- rhombohedral ScInO₃ [R32]: SevenNet-0 (machine-learned potential) bulk modulus 159 GPa
- Al3PAs2 [P3m1]: GW (G0W0 from PBEsol) theoretical smallest direct gap 2.975 eV